Computed values

a-InGaZnO4 (cooling rate 270 K/ps), O atom (bonded to 2 In and 2 Ga; 3.42 Å from the defect) at interstitial H (charge -1; as H on metal; nearest metals Zn at 1.6 Å, In at 1.8 Å, Zn at 3.0 Å, Ga at 3.2 Å and In at 3.3 Å)
functional: r2SCAN meta-GGA
remark: such values missed their lab check; a learned potential made the glass; usually not the lowest form at this charge; includes a lasting rearrangement of the glass
nuclear quadrupole coupling constant C_Q of ¹⁷O: -3.03 MHz
quadrupole asymmetry parameter η: 0.48

amorphous multicomponent oxide with In, Ga and Zn cations in a mole ratio of 10:1:1, O atom (bonded to 4 In at 2.15 to 2.24 Å), non-defective cell, melt-quench realization 3
functional: LAK on r2SCAN geometries
remark: such values missed their lab check; a learned potential made the glass
nuclear quadrupole coupling constant C_Q of ¹⁷O: 2.36 MHz

amorphous multicomponent oxide with In, Ga and Zn cations in a mole ratio of 5:1:3, O atom (bonded to 2 In and 2 Zn at 1.94 to 2.14 Å), non-defective cell, melt-quench realization 3
functional: r2SCAN meta-GGA
remark: such values missed their lab check; a learned potential made the glass
nuclear quadrupole coupling constant C_Q of ¹⁷O: 2.15 MHz
quadrupole asymmetry parameter η: 0.42